crystal  symmetry  system  functional  remark  result
TlPbBi2NiNb3O13  P1  temperature: 300  Boltzmann equation in PET-OMat, on a structure that the potential relaxed and DFT didn't  without scattering by spins  average phonon thermal conductivity at room temperature from Boltzmann transport with an ML potential 1.17 W/(m·K); MLIP-BTE lattice thermal conductivity κ_L in the best-conducting direction at room temperature 1.23 W/(m·K); smallest eigenvalue of κ_lat (ML potential, phonon BTE, T = 300 K) 1.10 W/(m·K); highest-to-lowest directional ratio of lattice thermal conductivity κ_l at room temperature obtained by solving the BTE with a machine learning potential (MLP) 1.12; average isotopically pure lattice thermal conductivity at room temperature (BTE, machine-learning potential) 1.17 W/(m·K); MLIP lattice thermal conductivity in the a direction at room temperature from the phonon BTE 1.19 W/(m·K)
SrThN2  R-3m  temperature: 600, bands: hse06, carriers: holes, doping: 19  AMSET without the carriers' screening of phonons (r2SCAN's bands fitted to HSE06's, with spin-orbit coupling)  -  Seebeck coefficient calculated with AMSET at 600 K and a hole concentration of 10¹⁹ cm⁻³ 396 μV/K; maximum p-type power factor at 600 K from AMSET 6.4 μW/(cm K²); maximum p-type power factor along the best axis at 600 K from AMSET 7.5 μW/(cm K²); p-type power factor anisotropy at 600 K (AMSET, best-axis peak over worst-axis value at the same doping) 1.9; peak p-type ZT at 600 K with an assumed lattice thermal conductivity 0.30
ZnIn2SnAs4  I-4  (001) facet, alternate slab termination  r2SCAN+rVV10  may be polar  E_surf 1.01 J/m²
Ca3Cu2O5  Immm  -  r2SCAN+U  -  net spin moment 0.00 μB/atom
Na3As  Fm-3m  temperature: 600, bands: hse06, doping: 21  Boltzmann transport with scattering in proportion to the density of states (r2SCAN's bands fitted to HSE06's, without spin-orbit coupling)  -  Seebeck coefficient at 600 K and a hole concentration of 10²¹ cm⁻³ with a scattering rate proportional to the density of states 134 μV/K
Sc2Pt3Si2  Pbam  -  r²SCAN  -  formation enthalpy -1.27 eV per atom
Ba4HgSi  P2_1/m  -  GGA-PBEsol  -  theoretical density 5.68 g/cc; energy above the convex hull of competing phases 33 meV/atom; Fermi-level density of states 0.93 per eV per atom
4H-BaRuO3  P6_3/mmc  -  r²SCAN  -  K_0 110 GPa
Dy6ReO12  P2_1/c  -  GGA-PBEsol  -  cell volume per atom 13.4 Å^3/atom
Ni5Al6O14  C2/m  temperature: 1600  PET-OMat, by classical dynamics at 300 K  -  linear expansion coefficient α at room temperature from uMLIP molecular dynamics 11.0 ×10⁻⁶ K⁻¹
MnBe2B2  C2/m  (20-1) facet  r²SCAN  -  work function 3.86 eV
GeNb2O6  Cc  -  r2SCANh  -  formation enthalpy -2.54 eV per atom